DFT results

crystal & space group & theory & volume [Å³/atom] \\
\hline
NiPt2Ta & Pmmn, no. 59 & r²SCAN-L & 14.8 \\
Sr3MoSe6 & C2/m & PET-MAD-S 1.6 (machine-learned potential) & 29.8 \\